First-principles data

According to r2SCAN ΔSCF on r2SCAN+rVV10 geometries, an O atom (in C4MoO4; bonded to C; O-C 1.17 Å) of reacted Mo(CO)6 (split into C4MoO4 (on Rh) and 2 × CO (on Rh)) on adsorbate-free Rh(111) (surface concentration Γ = 1.01 nm⁻²) (remark: not checked against measurements; other products may be lower) has a core-level O 1s binding-energy shift (relative to O bonded to C in gaseous hexacarbonylmolybdenum, after adding the adsorbate-free surface's work function) of -3.69 eV, an initial-state part of the O 1s shift (relative to O bonded to C in gaseous hexacarbonylmolybdenum, after adding the adsorbate-free surface's work function) of -1.04 eV and a final-state (screening) part of the O 1s shift (relative to O bonded to C in gaseous hexacarbonylmolybdenum, after adding the adsorbate-free surface's work function) of -2.65 eV.